Computed values

amorphous SiO₂ with 1.4 free OH per nm², ligand transfer O* + SO2Cl2 → O-SO2Cl* + Cl*, which hands Cl to a top Si atom (originally bonded to 4 O), in-plane supercell area: 1.45 nm2 by ωB97M-V//r²SCAN+rVV10 (remark: not checked against measurements; one patch of a glass that a learned potential made; the site is in a strained three-membered ring; the surface is metastable, as it has a lower form) => reactant adsorption energy before reaction (negative means binding) -0.67 eV, product energy with respect to the separated reactants -1.62 eV, product energy relative to the isolated reactants, at the most favourable site found -1.78 eV
H-covered Si(111), reaction Si3H8(g) + H* → SiH3* + Si2H6(g) (exchange with a surface group; the molecule's Si atom gives one of its own H atoms to the leaving group, and takes the surface's) at a surface Si atom, 1.15 nm² cell by ωB97M-V//r²SCAN+rVV10 (remark: not checked against measurements) => reactant adsorption energy (negative if bound) -0.39 eV, reaction energy with both reactants and products at infinite separation -0.30 eV, energy change from separated reactants to products still adsorbed on the surface -0.62 eV, desorption energy of the gas-phase product 0.32 eV